Within DFT (r2SCAN), ruthenium (Ru) (P6_3/mmc) (strained along the (0001) plane normal, no lateral cell relaxation) (remark: not checked against measurements; in r2SCAN an instability sets in before the peak) is found to have a theoretical strength in uniaxial strain, taken at the first true-stress peak of 57.4 GPa, a nominal tensile strain at the stress maximum of 18 % and an ideal-strength-to-longitudinal-modulus ratio (σ_ideal/M) of 0.084.